Computed values

formula  space group  method  result
Sr2Al4PoTe7  C2  r²SCAN+rVV10  total magnetic moment per atom 0.00 μB per atom
LaCsO2  R-3m  DFT (r2SCAN)  ρ_calc 5.94 g/cc; E_compound − E_competing phases -70 meV atom⁻¹; cohesion energy 5.37 eV per atom